Computed values

| Crystal | Functional | d_TS(Zr-Cl), breaking bond [Å] | Magnitude of the imaginary frequency at the transition state in the rigid-slab approximation [cm⁻¹] | net adsorbate charge at the transition state from Bader analysis [e] | Change in forward activation energy on including zero-point energy [eV] |
|---|---|---|---|---|---|
| ZrCl* to Zr* + Cl* step over Al-terminated D023 ZrAl₃(110) | rev-vdW-DF2 | 3.53 | 70 | -0.22 | -0.01 |